DFT results

When 2H-Si0.5Ge0.5 is calculated with HSE06@PBE, the calculated band gap is 0.97 eV. Experiment gives Si0.5Ge0.5 (alloy, amorphous) an optical gap of 1.45 eV (film, hydrogenated a-Si,Ge:H, about 50 at.% Ge, glow discharge, Tauc plot).